Calculated properties

DFT (r2SCAN) run on Sr-Cu-Ga-Sn compound Sr2Cu4Ga3Sn [P-4m2], neutral copper vacancy defect (Vac_Cu) (site 3 of 3), calculated in a cell of 30 atoms finished: mean radial displacement of the defect's first coordination shell (positive outward) = 0.033 Å, maximum host-atom displacement = 0.307 Å
DFT (LDA) run on Ni-Sn compound NiSn [P6/mmm], (10-11) face, d_slab = 11.4 Å finished: near-Fermi-level density of states (DOS, window half-width ≈ 0.2 eV) = 0.627 states/eV per atom
DFT-PBEsol run on La-Y-Ga compound LaYGa2 [P4/mmm], (110) face, d_slab = 10.2 Å finished: computed energy band gap = 0.00 eV
MACE-MPA-0 (machine-learned potential) run on AgBa2SbO6 [I4/m] finished: volume = 15.7 A^3/atom